Task: estimate the DFT-LDA result for NaAlS2 [R3m].
Answer: electron effective mass 0.44 electron masses